First-principles data

Compound, Symmetry, Method, Remark, Result
Sr-Ir-In-Sn compound SrIr₂InSn, P4/nmm, r2SCAN, -, Ir–Sn nearest-neighbor distance 2.62 Å; Ir–In nearest-neighbor distance 2.72 Å; Sr–Ir nearest-neighbor distance 3.40 Å
strontium hexafluorotitanate, R3̄m, r2SCAN, -, Pugh's ratio B/G 2.84; vl 4.98 km/s; sound velocity vT (shear mode) 2.44 km/s; mean sound speed 2.74 km/s; Debye temperature TD 347 K; amorphous limit of the lattice thermal conductivity 1.0 W/m-K
thallium silver fluoride Tl₃AgF₆, C2/m, r2SCAN shifted to the HSE06 gap, -, index of refraction along b at a wavelength of 589 nm 1.92; refractive index at 589 nm at 9° to the c axis 1.93; index of refraction at 589 nm approximately perpendicular to the bc-plane 1.95
holmium aluminum carbide HoAl₃C₃, P6₃/mmc, r2SCAN, 4f levels left out, theoretical minimum direct energy gap 1.21 eV